Calculations on HfCl4 adsorbed on a full inhibitor layer of p-toluidine (bound by toluidine → C7H8N* + ½ H2; 4.0 per nm²), less one molecule per cell, on clean Cu(111) surface (1.48 nm² cell) with r²SCAN+rVV10 (remark: not checked against measurements; it binds more strongly between the inhibitors) yield an adsorption energy for molecular (undissociated) adsorption, negative if favourable of -0.55 eV. With rev-vdW-DF2//r²SCAN+rVV10, we obtain for bis(ethylcyclopentadienyl)ruthenium adsorbed on a full inhibitor layer of 1-hexene (bound by BuCHCH2 → C6H11* + ½ H2; 4.4 per nm²) on clean Ru(0001) surface (1.57 nm² cell) (remark: not checked against measurements) an adsorption energy for molecular (undissociated) adsorption, negative if favourable of -0.70 eV.